DFT results

We ran r2SCAN on zinc monoarsenide (Cm) and found that its visible transmittance T<sub>vis</sub> at a film thickness of 10 nm is 32 %.

We ran r2SCAN+rVV10 on RbIBr<sub>3</sub> (Pmmn) and found that its visible transmittance T<sub>vis</sub> at a film thickness of 10 nm is 72 %.